DFT-HSE06 run on antiferrodistortive SrTiO₃, point defect Au_Ti, charge -2, spin 1/2, about C1 symmetry, nucleus: Ti with 6 O at 1.81 to 2.03 Å, 3.92 Å from the atom with the most spin (remark: hardly checked against measurements for such a metal; this charge is never the stable one; some of the distortion may be the host's own) finished: ⁴⁷Ti isotropic hyperfine coupling constant = -7.71 MHz, axial component of the ⁴⁷Ti hyperfine tensor, (A∥ − a_iso)/2 = -1.15 MHz
DFT-HSE06 run on rutile TiO2 [P42/mnm], Tc on Ti's site, charge +2, spin 1/2, about C2 symmetry, nucleus: Ti with 6 O at 1.93 to 2.07 Å, 3.63 Å from the atom with the most spin, mean of 4 alike (remark: hardly checked against measurements for such a metal) finished: ⁴⁷Ti isotropic hyperfine coupling constant = -2.85 MHz, axial component of the ⁴⁷Ti hyperfine tensor, (A∥ − a_iso)/2 = -0.39 MHz
r²SCAN on HSE06 geometries run on bixbyite In2O3 [Ia-3], Mg on In's site next to Ti on In's site, charge +1, spin 1/2, on the In site with 6 O at a mean 2.18 Å and the In site with 6 O at a mean 2.19 Å, about C1 symmetry, nucleus: Ti with 6 O at 1.93 to 2.06 Å, part of the defect, 1.93 Å from the atom with the most spin (remark: transition-metal guests' couplings missed their lab check; a lower, rearranged state exists; much of the isotropic part may be the PAW potential's error; the orbital term is left out, and may be large; in a test radical the isotropic part was over 25% off the all-electron value) finished: ⁴⁷Ti isotropic hyperfine coupling constant = 8.39 MHz
PBEsol on HSE06 geometries run on monoclinic HfO₂ [P2₁/c, no. 14], Ti_Hf–Liᵢ, charge -1, spin 1, about C1 symmetry, nucleus: Ti with 7 O at 2.09 to 2.38 Å and 1 Li at 2.31 Å, part of the defect and with the most spin (remark: transition-metal guests' couplings missed their lab check; much of the isotropic part may be the PAW potential's error; the orbital term is left out, and may be large) finished: ⁴⁷Ti isotropic hyperfine coupling constant = 27.2 MHz
DFT-HSE06 run on HfZrO₄ [Pc, no. 7], Al_Zr–Ti_Hf, polar orthorhombic phase, Hf and Zr in alternate (001) planes, charge -2, spin 1/2, about C1 symmetry, nucleus: Ti with 6 O at 2.02 to 2.20 Å, part of the defect and with the most spin (remark: transition-metal guests' couplings missed their lab check; much of the isotropic part may be the PAW potential's error; the orbital term is left out, and may be large) finished: ⁴⁷Ti isotropic hyperfine coupling constant = 42.7 MHz
PBEsol on HSE06 geometries run on rock salt MgO, Na_Mg–Ti_Mg, charge 0, spin 1/2, about Cs symmetry, nucleus: Ti with 6 O at 1.98 to 2.12 Å, part of the defect and with the most spin (remark: transition-metal guests' couplings missed their lab check; much of the isotropic part may be the PAW potential's error; the orbital term is left out, and may be large) finished: ⁴⁷Ti isotropic hyperfine coupling constant = 34.5 MHz
DD-PBE0 on HSE06 geometries run on beta-Si₃N₄ [P6₃/m, no. 176], Si_N–Ti_Si, charge 0, spin 1/2, on the N site with 3 Si at a mean 1.73 Å, about Cs symmetry, nucleus: Ti with 4 N at 2.15 to 2.52 Å and 1 Si at 2.32 Å, part of the defect and with the most spin (remark: transition-metal guests' couplings missed their lab check; much of the isotropic part may be the PAW potential's error; the orbital term is left out, and may be large) finished: ⁴⁷Ti isotropic hyperfine coupling constant = 41.9 MHz
PBEsol on HSE06 geometries run on 4H-SiC [P6₃mc, no. 186], Ti_Si–Cᵢ, 4H polytype, charge -1, spin 1/2, on the quasi-cubic site of Si, about Cs symmetry, nucleus: Ti with 5 C at 1.91 to 2.09 Å, part of the defect, 1.91 Å from the atom with the most spin (remark: transition-metal guests' couplings missed their lab check; much of the isotropic part may be the PAW potential's error; the orbital term is left out, and may be large) finished: ⁴⁷Ti isotropic hyperfine coupling constant = 7.03 MHz